Simulation summary

| Compound | System | Functional | Remark | Result |
|---|---|---|---|---|
| an isolated pair of neutral Hf and Tl atoms | lowest electronic state found, head-on collision, by centre-of-mass energy | scalar-relativistic MP2 | not checked against measurements | distance of closest approach (at 300 eV) 1.017 Å |
| an isolated pair of neutral Ta and Hg atoms | lowest electronic state found, head-on collision, by centre-of-mass energy | scalar-relativistic r²SCAN | not checked against measurements; lacks spin-orbit coupling, which matters here | distance of closest approach (at 1 eV) 2.256 Å; distance of closest approach (at 3 eV) 2.072 Å; distance of closest approach (at 10 eV) 1.813 Å; distance of closest approach (at 30 eV) 1.549 Å; distance of closest approach (at 100 eV) 1.259 Å |